Simulation summary

crystal  symmetry  method  N 2p orbital occupancy per atom  centroid of the occupied N 2p PDOS (E_VBM = 0) [eV]  H 1s orbital occupancy per atom  centroid of the occupied H 1s PDOS (E_VBM = 0) [eV]  Cr 3d orbital occupancy per atom  centroid of the occupied Cr 3d PDOS (E_VBM = 0) [eV]
triclinic C₅H₁₆CrN₂O₄  P-1, triclinic  r²SCAN+rVV10  4.1  -6.54  0.7  -5.50  3.9  -3.07